First-principles data

MACE-MPA-0 (machine-learned potential) gives hexagonal InNi2Y (P6_3/mmc) an elastic modulus C44 of 39.47 GPa, a ν_H of 0.298, a longitudinal wave speed c_L in a polycrystal of 4.084 km s⁻¹, a S-wave velocity of the polycrystalline material of 2.190 km s⁻¹ and a Debye temperature from elastic constants of 276.3 K.
HSE06 predicts that monoclinic NiS2 (P2_1/c) has a calculated E_g^dir of 1.759 eV.
HSE12s gives a (100) slab of tetragonal U2W (I4/mmm) (t_film = 8.5 Å) a calculated VBM–CBM gap of 0.00 eV.
LDA predicts that an ultrathin sheet of Ga6SSeTe4 (remark: doubtful) has an ionisation energy of 5.45 eV.
r2SCAN+rVV10 predicts that a sheet of Pb2HgO2Cl2 (C2/m) (2 layers) has a mean nearest-neighbor separation of 2.411 angstrom, a geometric thickness (center to center of the outermost atoms) of 10.89 angstrom and an average spacing between neighboring layers of 6.572 angstrom.
r2SCAN gives a Bi-for-Ti substitution (Bi_Ti) (site 2 of 2) in tetragonal Al3Ti (I4/mmm) (25% Bi doping) a DOS within ~0.4 eV of E_F of 0.343 states/eV per atom.
rVV10 gives monoclinic AgCuS6 (C2/m) a wavenumber of the lowest-lying optical phonon at the Brillouin zone centre (negative if imaginary) of 30.45 cm^-1.
rev-vdW-DF2 predicts that Mg substituting for Pd in PdSe2 (Pa-3) (1 in 8) has a DOS within ~0.4 eV of E_F of 0.549 states/eV per atom.
PBEsol0 predicts that monoclinic SeZn (C2) has a calculated VBM–CBM gap of 2.01 eV. In experiments on SeZn (F-43m), the band gap is 2.6 eV (300 K).
PBEsol gives neutral antisite Sb on the P sublattice (Sb_P) (site 3 of 4) in monoclinic Al3Ga3P4Sb2 (Cm) (36-atom host supercell, chemical potentials taken from the elemental phases) an E_f of 0.85 eV.
r2SCAN gives a (110) slab of tetragonal CoRu3V4 (P4/mmm) (t_film = 8.4 Å) (remark: doubtful) a magnetic moment of 0.19 μB/atom.
HSE06+D3(BJ) gives a F-for-S substitution (F_S) (site 7 of 7) in trigonal ReS7SeW3 (P3m1) (1 out of 21) an energy of substitution of 0.75 eV.
PBEsol+SOC gives a Ti-for-Al substitution (Ti_Al) in sodalite-type Al6Ca4O13 (1 out of 12) a M_tot per cell of 0.921 Bohr magnetons, a highest spin magnetic moment among all atomic sites of 0.666 Bohr magnetons and a largest magnitude of the atomic orbital moment μ_L of 0.031 Bohr magnetons.
r2SCAN gives a Hg-for-Al substitution (Hg_Al) (2-fold site) in tetragonal Al5Fe (I4/mcm) (1 out of 40) a lattice parameter a of 6.232 angstrom, a lattice constant c of 9.619 angstrom, a ⟨d⟩ from the doped site to its 2 NNs of 2.602 angstrom and a relative variation of the volume per atom of 0.812 %.
PBEsol gives the (10-10) surface of Y6MnAs2 (P-62m) (20.2 Å film) a magnetic moment of 0.02 μB/atom.
PBEsol gives a (0001) slab of hexagonal Ag3InZn3 (P6_3/m) (t_film = 11.6 Å) a vacuum work function of 4.56 eV.